Calculated properties

With r2SCAN meta-GGA, we obtain for tetragonal Ba2ZrS2Te2 (I4/mmm) (remark: without LO-TO splitting) a top zone-centre optical mode of 306 cm-1.

With GGA-PBEsol, we obtain for Mg3Zn2Se2Te3 (R3m) (+3% biaxial strain in the (10-10) plane) (remark: without LO-TO splitting) a top zone-centre optical mode of 301 cm-1.

With PET-MAD-S 1.6 (machine-learned potential), we obtain for Ba2Zn4AlGaIn2 (Amm2) (remark: without LO-TO splitting) a top zone-centre optical mode of 219 cm-1.

Calculations on rhombohedral K3RbBeAs2 (R3m) (using the K3RbBeP2 cell parameters) with r2SCAN+D3(BJ) (remark: without LO-TO splitting) yield a top zone-centre optical mode of 832 cm-1.

With HSE06 hybrid DFT, we obtain for hexagonal Ti3Ir2NiAl3 (P-62m) ((0001) plane strained biaxially by +1.5%) (remark: without LO-TO splitting) a top zone-centre optical mode of 366 cm-1.

With GGA-PBEsol, we obtain for trigonal CdTiTeO6 (P312) (remark: without LO-TO splitting) a top zone-centre optical mode of 661 cm-1.

With HSE06 hybrid DFT, we obtain for Sc2Te2Se (Cc) (+1.5% shear strain between [010] and [001]) (remark: without LO-TO splitting) a top zone-centre optical mode of 281 cm-1.

With MACE-MPA-0 (machine-learned potential), we obtain for orthorhombic W3VCN (Imm2) (remark: without LO-TO splitting) a top zone-centre optical mode of 553 cm-1.